Simulation summary

At the transition-state theory with Eckart tunneling on ωB97M-V//ωB97X-D3(BJ) level, the gas-phase reaction Ti(N(CH3)2)4 + SiH3NHSiH3 → Ti(N(SiH3)2)(N(CH3)2)3 + HN(CH3)2 (second reactant: a molecular model of an imide bridge; surface modeled: silicon nitride) (remark: not checked against measurements; one step's saddle wasn't found in DFT) shows a log10 of the per-collision reaction probability at 100 °C in the high-pressure limit of -12.2, a log10 of the per-collision reaction probability at 200 °C in the high-pressure limit of -11.1, a log10 of the per-collision reaction probability at 300 °C in the high-pressure limit of -10.3 and a log10 of the per-collision reaction probability at 400 °C in the high-pressure limit of -9.7.